{"compound": "NaY2CoO6", "space_group": "P2_1/c", "method": "GGA-PBE", "mean atomic volume [Å³/atom]": 12}
{"compound": "PaSbTe", "space_group": "I4/mmm", "system": "non-spin-polarized", "method": "r²SCAN+rVV10", "calculated energy band gap [eV]": 0.0}
{"compound": "CuNiO2", "space_group": "P3_121", "system": "compare: mixture", "method": "LDA against the same mixture", "formation energy with respect to competing phases (LDA) [meV atom⁻¹]": 13}
{"compound": "SrRu2O6", "space_group": "R32", "method": "r²SCAN", "magnetic moment [μ_B/atom]": 0.0}